Simulation summary

## W$_{3}$Ge$_{2}$Si$_{4}$(100) surface (C2/m), 12.0-Å-thick slab
DFT-PBE results
vacuum work function: 4.49 eV

## Ba$_{3}$N (P$\bar{3}$1m), V$_{\mathrm{Ba}}^{0}$, 24-atom supercell, Ba-rich conditions
DFT-r2SCAN results
energy of formation: 0.90 eV

## CdSnMoO6 (P312), (11-20) surface, 8.0 Å film
revTPSS results
conduction band minimum below the vacuum level: 5.54 eV

## Ir$_{3}$Te$_{5}$Se (Cm)
DFT-PBEsol results
calculated E$_{g}$: 0.00 eV

## platinum disulfide (PtS$_{2}$) (P$\bar{3}$m1), atomically thin sheet, thickness of 4 layers
optB88-vdW results
electron effective mass m*: 0.36 m_e

## HgTe (F-43m), Al substituting for Hg, 1 in 16
DFT-r2SCAN results
a: 6.567 Å
average bond length at the dopant site (4 nearest neighbors): 2.665 Å
volumetric strain based on volume per atom: -0.362 %

## ε-Ti2N (P42/mnm), neutral Ti vacancy, 24-atom cell, Ti-rich
PET-MAD-S 1.6 (machine-learned potential) results
energy of formation: 3.52 eV

## Mg$_{6}$CdZnO$_{8}$ (P4/mmm), P$_{\mathrm{O}}$ (next to 6 Mg), substitution level 1/16
PBE+D3(BJ) results
remark: doubtful: it includes the strain energy of another functional's geometry
substitutional energy: 8.14 eV

## ZnCd3S2Se2 (Pm)
DFT-PBE results
formation energy: -0.62 eV atom⁻¹

## gallium telluride (GaTe), Ga$_{\mathrm{Te}}^{0}$ in a sheet, supercell size: 36 atoms
DFT-PBEsol results
largest atomic spin magnetic moment: 0.107 μ_B

## ordered Sn$_{0.5}$Ge$_{0.5}$ (F$\bar{4}$3m)
DFT-PBEsol results
average DOS within approximately ±0.4 eV of the Fermi level: 0.060 states/eV per atom

## Hg2GeO4 (Fddd), sheet, 1 layer
PBE+D3(BJ) results
remark: doubtful
a: 5.690 Å
unit-cell edge length b: 11.51 Å

## Ge$_{2}$SbInS$_{5}$ (P3m1), atomically thin sheet, number of layers: 1
r2SCAN+SOC results
remark: doubtful
conduction band minimum below the vacuum level: 4.65 eV

## O3-type sodium chromium disulfide, Br$_{\mathrm{S}}$, substitution level 1/14
DFT-r2SCAN results
net spin magnetisation per cell: 22 μ_B
largest atomic spin magnetic moment: 2.998 μ_B

## Cr$_{6}$Cu$_{2}$CN (Fm$\bar{3}$m)
MACE-MPA-0 (machine-learned potential) results
average volume per atom: 10.9 A^3/atom

## iridium(III) selenide (Ir$_{2}$Se$_{3}$) (Pbcn)
DFT-PBEsol results
remark: doubtful: the gap is so narrow that the bands may be crossed or inverted
calculated E$_{g}$: 0.06 eV